Calculations on NbWSi2C4 in P3m1 with AM05 yield a density of states within about 0.2 eV of the Fermi level of 0.370 states/eV per atom. Calculations on ZrAgZn2 in Fm-3m with HSE06 yield a density of states within about 0.2 eV of the Fermi level of 0.368 states/eV per atom, a mean Fermi velocity of 6.509 10⁵ m/s, a shear modulus (Hill average) of 44.71 GPa, a Young's modulus (Hill average) of 117.5 GPa, an elastic constant C11 of 144.0 GPa and an elastic constant C12 of 86.04 GPa. Calculations on AgTi4SnC2 in P-6m2 with r2SCAN yield a density of states within about 0.2 eV of the Fermi level of 0.577 states/eV per atom. Calculations on Zr2AlSiGe in Imm2 with r2SCAN yield a density of states within about 0.2 eV of the Fermi level of 0.397 states/eV per atom. With rVV10, we obtain for CuZnSb in Cmcm (remark: doubtful) a density of states within about 0.2 eV of the Fermi level of 0.309 states/eV per atom. With rVV10, we obtain for ZrMoS4 in Pm a density of states within about 0.2 eV of the Fermi level of 0.664 states/eV per atom. Calculations on Mn5As in Cmmm with r2SCAN (remark: doubtful: it relaxed to a cell whose proportions differ from the given one's by over 8%) yield a density of states within about 0.2 eV of the Fermi level of 0.731 states/eV per atom, a spin polarisation near the Fermi level of -42.64 %, a shear modulus (Hill average) of 46.06 GPa, a Young's modulus (Hill average) of 110.3 GPa, a largest spin moment on one atom of 4.077 μB and a Poisson's ratio (Hill average) of 0.197. Calculations on WMo8 in I4/mmm (+2.4% biaxial strain in the (100) plane) with r2SCAN+SOC yield a density of states within about 0.2 eV of the Fermi level of 0.557 states/eV per atom. With HSE06, we obtain for CoPt2Al4 in R-3m (+2.4% equibiaxial strain in (0001), other strain components zero) a density of states within about 0.2 eV of the Fermi level of 0.138 states/eV per atom, an energy relative to the unstrained cell of 20.43 meV/atom and a mean in-plane stress, positive in tension of 8.866 GPa. Calculations on Ir4RhAl5 in P4/m with r2SCAN+SOC yield a density of states within about 0.2 eV of the Fermi level of 0.249 states/eV per atom. With HSEsol, we obtain for AlYPd2 in P4/mmm (on the lattice of MgYPd2) a density of states within about 0.2 eV of the Fermi level of 0.368 states/eV per atom and a mean Fermi velocity of 7.903 10⁵ m/s. With LDA, we obtain for NiAs-type NbS (uniaxial [1-100] strain of -1%) a density of states within about 0.2 eV of the Fermi level of 0.627 states/eV per atom, a mean Fermi velocity of 5.325 10⁵ m/s, an energy relative to the unstrained cell of 0.866 meV/atom and a uniaxial stress, positive in tension of -1.997 GPa. Calculations on LaAuSn in P63/mmc with OFR2 yield a density of states within about 0.2 eV of the Fermi level of 0.447 states/eV per atom. Calculations on Ta2V3Re in R-3m with PBEsol yield a density of states within about 0.2 eV of the Fermi level of 0.447 states/eV per atom, a shear modulus (Hill average) of 103.5 GPa, a Young's modulus (Hill average) of 272.1 GPa, an elastic constant C11 of 365.2 GPa, an elastic constant C12 of 169.8 GPa and an elastic constant C13 of 184.7 GPa. Calculations on Pt7Ni in Fm-3m with optB88-vdW yield a density of states within about 0.2 eV of the Fermi level of 1.732 states/eV per atom, a spin polarisation near the Fermi level of -24.59 % and a largest spin moment on one atom of 0.858 μB. Calculations on TiPtS3Se in P3m1 with rVV10 yield a density of states within about 0.2 eV of the Fermi level of 0.284 states/eV per atom, a shear modulus (Hill average) of 26.12 GPa, a Young's modulus (Hill average) of 65.64 GPa, an elastic constant C11 of 137.0 GPa, an elastic constant C12 of 40.21 GPa and an elastic constant C13 of 22.01 GPa.